Calculations on a MnNi3Ga2(10-10) slab [P-3m1] (film thickness 14.0 Å) with HSE06 yield an electronic DOS in a window of about ±0.2 eV centered on the Fermi energy of 0.339 states/eV per atom, a near-EF spin polarization of -17.56 % and a largest on-site spin moment of 4.079 Bohr magnetons. Calculations on PtAu3 [Pmm2] with r²SCAN yield a cell length a of 2.840 Å, a b-axis length of 4.825 Å and a lattice constant c of 4.943 Å. With HSE06, we obtain for a Nb7Ir6(10-11) slab [R-3m] (film thickness 8.9 Å) a work function φ of 4.46 eV. With r2SCAN+D3(BJ), we obtain for BaMgAsH [P4/nmm] (remark: doubtful: it includes the strain energy of another functional's geometry) a formation enthalpy of -1.00 eV per atom.